Computed values

Compound, Space group, Method, Theoretical energy band gap [eV], lab value
SiO2 (silica), I41/amd, SCAN, 6.66, "SiO2 (hexagonal, P3121): band gap = 8.9 eV (direct)"